HSE06-D3(BJ)//r2SCAN+rVV10 with a CCSD(T) cluster correction predicts that the etch step (*O)SiF3 + HF(g) + MeOH(g) → *OH + CH3OH(g) + SiF4(g) (HF breaking the last Si-O back bond, with MeOH as the proton's relay; once the site has reacted with 2 HF) on α-cristobalite SiO2(101) with 4.9 single silanols per nm² (1.63 nm² cell) (remark: not checked against measurements) has a co-adsorption energy of the two reactant molecules (negative if bound) of -1.12 eV, an energy of the separated products relative to the separated reactants of -0.01 eV, a reaction energy before product desorption (relative to isolated reactants) of -1.08 eV and a ΔE for desorbing both volatile reaction products of 1.07 eV.